formula, space group, case, functional, remark, result
sapphire (Al2O3), -, "Ca atom occupying an Al lattice site neighboring a C atom occupying an O lattice site (Ca_Al–C_O), charge -1, spin 1, about C1 symmetry, nucleus: Al with 5 O at 1.86 to 2.01 Å and 1 C at 1.94 Å, 1.94 Å from the atom with the most spin", hybrid DFT (HSE06), -, ²⁷Al quadrupolar coupling constant -9.69 MHz; quadrupolar asymmetry parameter ηQ 0.16; spin density integrated over the atom's Voronoi cell 0.053 electrons; s-orbital spin population in the atom's PAW sphere 0.007 electrons; atomic p spin population ρp (PAW sphere) 0.016 electrons; d-orbital spin population in the atom's PAW sphere 0.014 electrons
diamond cubic Si, Fd-3m, "Au on Si's site next to C on Si's site, in its lowest form at each charge", hybrid DFT (HSE06), the spin is unsure, "change in defect formation energy at -1.5% volumetric strain under hydrostatic deformation, charge state -1, Fermi level at the VBM -204 meV; change in defect formation energy at +1.5% volumetric strain under hydrostatic deformation, charge state -1, Fermi level at the VBM 195 meV; E_f(ε) − E_f(0) for charge state q = -1 with EF at the VBM, biaxial strain ε = -2% in the (001) plane, most favorable orientation -475 meV; E_f(ε) − E_f(0) for charge state q = -1 with EF at the VBM, biaxial strain ε = +2% in the (001) plane, most favorable orientation 130 meV; change in defect formation energy at -1% strain under uniaxial stress along [110] for charge state -1, most favorable orientation, Fermi level at the VBM -197 meV; change in defect formation energy at +1% strain under uniaxial stress along [110] for charge state -1, most favorable orientation, Fermi level at the VBM -7 meV"
COOH adsorbed on the Rh(111) surface with 1.9 preadsorbed EtCp ligands per nm², -, surface cell area 1.57 nm², RPBE//rev-vdW-DF2, the same calculation in rev-vdW-DF2 missed its lab check on clean surfaces; the clean surface's cell may differ in width, change in E_ads with respect to the pristine surface (positive = less strongly bound) 0.03 eV
β-Ga2O3 (C2/m) with substitutional Re_Ga at a concentration of 1.6×10²¹ cm⁻³ (4.17% of Ga sites), -, "neutral dopant in a periodic supercell, site coordinated by 6 O, undoped r2SCAN lattice parameters, Cs site symmetry, without SOC", TASK on r²SCAN geometries, "not checked against measurements; dopant states pin the Fermi level, so the carrier count is an estimate", Fermi level relative to the conduction band minimum in the rigid-band model of the undoped host with the same number of electrons 0.158 eV; DOS(EF) of the pristine host under equivalent rigid-band electron doping 4.7e+20 per eV per cm³
bare m-HfO2(-111) surface, -, "Co atom (in C12H10Co2O6; bonded to 5 C and Co, and to O of the surface) of reacted dicobalt hexacarbonyl tert-butylacetylene (rearranged), adsorbed at a surface density of 0.76 × 10¹⁴ per cm²", r²SCAN on r²SCAN+rVV10 geometries, "other products may be lower; less sure, as electrons probably drifted into a level that the hole pulls down", q_Bader(Co) with the core hole (hole charge included) 0.62 e; change in adsorbate Bader electron population from the ground state to the core-hole state (overestimates electron transfer) 0.24
baddeleyite (ZrO2), -, "O interstitial neighboring a Ta atom occupying a Zr lattice site (O_i–Ta_Zr), charge 0, spin 1/2, about C1 symmetry, nucleus: Ta with 7 O at 1.94 to 2.31 Å, part of the defect, 3.73 Å from the atom with the most spin", r²SCAN on HSE06 geometries, transition-metal guests' couplings missed their lab check; this charge is never the stable one; the isotropic part lacks core polarization; in a test radical the isotropic part was over 25% off the all-electron value, tantalum-181 axial hyperfine constant (A∥ − a)/2 -0.22 MHz
gas-phase Cr(CO)5⁺ production via e⁻ + Cr(CO)5(PH3) → Cr(CO)5⁺ + PH3 + 2e⁻, -, -, r²SCAN-D4//ωB97X-D3(BJ), not checked against measurements; the double hybrid and the other functionals disagree; a ground state's spin is unsure, thermochemical threshold at 0 K 9.91 eV
ordered Hf0.5Zr0.5O2, #7, "Sr atom occupying a Hf lattice site neighboring a La atom occupying a Zr lattice site (Sr_Hf–La_Zr), polar orthorhombic phase, Hf and Zr in alternate (001) planes, charge 0, spin 1/2, about C1 symmetry, nucleus: O with 1 Zr at 2.03 Å, 1 Hf at 2.07 Å, 1 O at 2.26 Å and 1 La at 2.59 Å, 2.26 Å from the atom with the most spin", DD-PBE0 on HSE06 geometries, the defect's images may have set the spin's place, a_iso(¹⁷O) -44.6 MHz; uniaxial hyperfine constant b of the oxygen-17 nucleus (A∥ = a + 2b) -68.6 MHz; nuclear quadrupole coupling constant of ¹⁷O -7.18 MHz; spin density integrated over the atom's Voronoi cell 0.429 electrons
the gas-phase abstraction Co(Me-amd)2 + OH → Co(CH3NC(CH2)NCH3)(Me-amd) + H2O, -, "Me-amd: N,N'-dimethylacetamidinate", ωB97X-D3(BJ), -, "C–H bond distance (reacting bond, first reactant) 1.10 Å; C–H Mayer bond order in the first reactant (reacting bond) 0.94; first reactant's Hirshfeld charge on cobalt 0.37 e; first-reactant Hirshfeld net charge on the reacting C -0.11 e"
a free-standing (111) film of 6 cation layers cut from polar orthorhombic (Pca21) Hf0.5Zr0.5O2, -, "polar axis c, Hf and Zr in alternate planes, with 1 × (OH⁻ added on the positive face and H⁺ added on the negative face), doped with 1 Ti for Hf per 45 Å² cell, dopants in the outermost cation layer at the polarization's positive face", PBEsol on r²SCAN+rVV10 geometries, the same calculation in r2SCAN+rVV10 missed its lab check, "E_seg (vs. middle of the film, negative = favorable) -0.354 eV per Ti"
amorphous InGaZnO4 generated with a cooling rate of 3 K/ps, -, "O atom (bonded to 1 In and 3 Zn; 3.12 Å from the defect) at an O vacancy holding two H (charge 0; as two H on metals; the missing O was bonded to 2 In and 2 Zn; nearest metals In at 2.0 Å, Zn at 2.0 Å, Zn at 2.2 Å, In at 2.7 Å and Ga at 3.3 Å)", DFT (r2SCAN), "such values missed their lab check; a learned potential made the glass; the sign means little, as η is near 1", ¹⁷O QCC (C_Q) -2.53 MHz; ηQ 0.98
the gas-phase dissociative ionization e⁻ + Cr(CO)4(PF3) → Cr(CO)4⁺ + PF3 + 2 e⁻, -, -, r²SCAN-D4//ωB97X-D3(BJ), not checked against measurements; a ground state's spin is unsure, thermochemical threshold at 0 K 9.35 eV